First-principles data

With transition-state theory on ωB97M-V//r2SCAN+rVV10, we obtain for the ligand transfer Cl* + Al(CH3)3 → CH3* + AlCl(CH3)2, which hands CH3 to a top Zn atom (originally bonded to 4 Cl) on δ-ZnCl$_2$(100) surface (1.82 nm² cell) (remark: r2SCAN+rVV10 missed its lab check on barriers; the products lie above the transition state) a log10 of the rate of passing over the activation barrier in s⁻¹ per available site, gas reactant at 1 Torr, 150 °C of -0.3, a log10 of the rate of passing over the activation barrier in s⁻¹ per available site, gas reactant at 1 Torr, 250 °C of -0.3, a log10 of the rate of passing over the activation barrier in s⁻¹ per available site, gas reactant at 1 Torr, 350 °C of -0.4, a base-10 logarithm of the forward rate constant in s⁻¹ at 150 °C, with the adsorbed state as the initial state of 6.2, a base-10 logarithm of the forward rate constant in s⁻¹ at 250 °C, with the adsorbed state as the initial state of 7.1 and a base-10 logarithm of the forward rate constant in s⁻¹ at 350 °C, with the adsorbed state as the initial state of 7.8.

With r2SCAN+rVV10, we obtain for HfO$_2$ in the orthorhombic Pbcn structure with 6.25% La on the cation sublattice and 1.56% charge-compensating vacancies on the O sublattice (stress-free, one quasi-random Hf30La2O63 cell) (remark: not checked against measurements) a relative energy with respect to the ferroelectric Pca2_1 phase of 76.9 meV per formula unit.

With r2SCAN with semicore states, we obtain for an O atom (bonded to 1 In and 2 Ga at 1.85 to 2.16 Å) in amorphous InGaZnO4 (defect-free, quenched sample 1) (remark: such values missed their lab check; a learned potential made the glass) a ¹⁷O quadrupolar coupling constant C_Q of 5.18 MHz.

Calculations on a free-standing (001) slab of monoclinic (P21/c) ZrO$_2$ with 6 cation layers (with 4 H2O taken up on each face per 27 Å² cell) with HSE06 on r2SCAN+rVV10 geometries (remark: the same calculation in r2SCAN+rVV10 missed its lab check) yield a γ$_{surf}$ (mean of both faces, relative to the crystal and free H2O at 0 K) of -0.68 J m⁻² and an energy of adsorption on the initially bare film, per H$_2$O (negative when energetically favoured) of -0.904 eV.

With r2SCAN+rVV10, we obtain for the reaction Hf(NMe2)4 → C8H23HfN4* + H* (by C-H scission; Hf(NMe2)4 = tetrakis(dimethylamido)hafnium) at a full inhibitor layer of pyridine (bound by pyridine → C5H4N* + H*; 3.8 per nm²) on bare (001) face of TiSi$_2$ in the C54 structure (Strukturbericht notation) (1.57 nm² cell) (remark: the slab has a lower form) a length of the reacting C–H bond in the transition-state structure of 2.14 Å, a length of the reacting H–Ti bond in the transition-state structure of 1.84 Å and a length of the reacting C–Si bond in the transition-state structure of 5.65 Å.

With PBEsol (partly with r2SCAN force constants) + T-matrix and Boltzmann transport, we obtain for Cu in an interstitial position in zinc-blende aluminum monophosphide (charge +1, no free-carrier scattering) (remark: the same calculation in r2SCAN missed its lab check on dopants that give free carriers; the defect's scattering is probably a little low) a defect concentration for a 10% reduction in lattice thermal conductivity at 300 K of 3.2e+18 cm⁻³ and a defect concentration for a 50% reduction in lattice thermal conductivity at 300 K of 8.3e+19 cm⁻³.

With a collision-limit estimate on ωB97M-V//PBE0-D3(BJ), we obtain for the gas-phase reaction GeH2F2 → GeHF2 + H (remark: not checked against measurements) an upper-limit estimate of log10(k$_∞$ / s⁻¹) at T = 200 °C of -20.9, an upper-limit estimate of log10(k$_∞$ / s⁻¹) at T = 300 °C of -14.3 and an upper-limit estimate of log10(k$_∞$ / s⁻¹) at T = 400 °C of -9.6.

With scalar-relativistic MP2, we obtain for an isolated system of one neutral aluminum atom and one neutral xenon atom (lowest electronic state found, classical scattering by the repulsive part of the potential, by centre-of-mass energy) (remark: not checked against measurements) a σ$_m$ at 100 eV of 4.48 Å² and a σ$_m$ at 300 eV of 2.50 Å².

With DD-PBE0, we obtain for N on O's site in amorphous In-Ga oxide (In:Ga = 1:1) (at an O site originally bonded to Ga at 1.84 Å, Ga at 1.85 Å, In at 2.18 Å) (remark: a learned potential made the glass; not checked against measurements, and a related check on crystals missed; one site in one model) an E$_{CBM}$ - E(+/-) of 1.71 eV and an E(+/-) - E$_{VBM}$ of 1.78 eV.

Calculations on shear displacement of 1/2[1$\bar{1}$0] across the (111) slip plane in ZnSe (zinc monoselenide) (space group F$\bar{4}$3m) (in the shuffle set, under 3% tensile strain along the plane's normal, counting the work against that constant stress) with HSE06 on r2SCAN geometries (remark: not checked against measurements) yield an unstable stacking energy, atoms relaxed only perpendicular to the fault plane of 819 mJ/m².

With r2SCAN+rVV10, we obtain for TiBr$_4$-adsorbed α-cristobalite SiO$_2$ (101) surface, 4.9 single silanol groups/nm² (coverage 0.61 per nm², intact) a Bader net charge on the adsorbed molecule or its fragments of 0.01 e and a shift in the local vacuum level above the surface upon adsorption of 0.30 eV.

With DFT (r2SCAN), we obtain for Ag on Rh's site at the top of the slip by 1/6[11-2] on (111) in Rh (space group Fm-3m) a QTAIM charge of Ag in the site adjacent to the fault plane of 0.06 e, a nearest-neighbor distance of Ag on the site nearest the fault plane of 2.683 Å, a Bader charge of Ag far from the fault of 0.06 e, a nearest-neighbor distance of Ag far from the fault of 2.725 Å and a relaxation volume far from the fault of 3.1 Å³.